Simulation summary

Compound & Space group & System & Theory & Remark & Result \\
\hline
amorphous 2:1:1 indium-gallium-zinc oxide & - & O atom (bonded to 1 In and 2 Ga; 3.46 Å from the defect) at an O vacancy (charge 0; the missing O was bonded to 3 In and 1 Ga; nearest metals In at 1.8 Å, Ga at 1.9 Å, In at 2.6 Å, In at 3.4 Å and In at 3.6 Å) & LAK on r²SCAN geometries & such values missed their lab check; a learned potential made the glass & ¹⁷O quadrupolar coupling constant C_Q 5.34 MHz \\
wurtzite gallium nitride & P63mc & palladium at an interstitial site & hybrid DFT (HSE06) & a lower state may be missing; less sure for a partly filled d or f shell; the host's gap may be too narrow; this method missed its lab check & (+2/+1) charge transition level above the VBM 0.80 eV; (+2/+1) charge transition level below the CBM 2.41 eV; (+1/0) charge transition level above the VBM 1.09 eV; donor ionization energy (+1/0) 2.12 eV \\
second transition state in the aqueous cleavage of the Si-O bond of Si(OH)2F-OSiH3 (a cluster model of SiO2) by acid hydrolysis with H3O⁺ & - & 3 further explicit waters, etchant at 1 mol/L, associative path; at this point: 2 H transfers & ωB97M-V/SMD//B3LYP-D4 & - & Si(central)–O(leaving) Wiberg index 0.49; IAO atomic charge at the Si centre 1.93 e; charge of the departing O atom in the intrinsic atomic orbital basis -0.98 e \\
CH3NCH adsorbed on Si-terminated TiSi(210) (axes b < c < a) & - & - & RPBE//rev-vdW-DF2 & the same calculation in rev-vdW-DF2 missed its lab check & E_form (ref. CH4(g), NH3(g), H2(g)) 3.08 eV \\